Crystal; Space group; System; Theory; E_form [eV]
Pd-Au-In compound Pd₂AuIn; No. 123; neutral Au-site vacancy, 32 atoms per supercell, pure elements as reference; DFT (PBEsol); 1.5